Computed values

| Formula | Space group | Case | Functional | ΔEf [eV atom⁻¹] | experiment |
|---|---|---|---|---|---|
| orthorhombic zinc gallium tin arsenide (ZnGaSnAs₃) | P222₁, orthorhombic | - | r2SCAN+rVV10 | -0.31 | - |
| orthorhombic silver manganese vanadium oxide (AgMnVO₄) | Pnma, orthorhombic | - | r2SCAN+U | -1.89 | - |
| BaCo(SO4)2 | R-3 | - | HSE06 | -1.92 | - |
| AlAsO4 | Cmmm | - | HSEsol | -2.16 | AlAsO4 (P3121): formation enthalpy = -1431.1 kJ/mol, or -2.4721 eV/atom (298.15 K) |
| GeSb2Te4 | Cmmm | no spin | r2SCAN+rVV10 | -0.01 | GeSb2Te4 (layered tetradymite-like, R-3m): formation enthalpy = -79.14 kJ/mol (298 K, silver-saturated, extrapolated from 455-505 K, EMF of galvanic cells) |
| orthorhombic platinum boride (Pt₂B) | Pnnm, orthorhombic | - | r2SCAN | -0.28 | - |
| Ni3Pt | P63/mmc | - | OFR2 | -0.04 | - |
| orthorhombic magnesium scandium sulfide (MgSc₂S₃) | Immm, orthorhombic | - | r2SCAN+rVV10 | -1.94 | - |
| RbTlO2 | I-42d | - | r2SCAN | -1.08 | - |
| tetragonal As1 Ge2 K1 Te1 | P4₂, tetragonal | - | r2SCAN | -0.36 | - |
| rhombohedral Mg₃TeO₆ (magnesium orthotellurate) | R-3, rhombohedral | without spin polarization | r2SCAN | -2.34 | - |
| trigonal Hf3 Ni3 Sc1 Te8 Tl1 | P3m1, trigonal | - | r2SCAN | -0.84 | - |
| tetragonal magnesium zirconium antimonide (Mg₅Zr₂Sb₄) | P-4m2, tetragonal | - | PBEsol | -0.45 | - |
| trigonal barium magnesium arsenide (BaMg₅As₄) | P-3m1, trigonal | - | r2SCAN | -0.95 | - |
| triclinic Cs2 Rb2 S3 Te3 | P1, triclinic | - | r2SCAN+rVV10 | -0.97 | - |
| chalcopyrite BeSiN2 | I-42d | - | r2SCAN+rVV10 | -1.46 | - |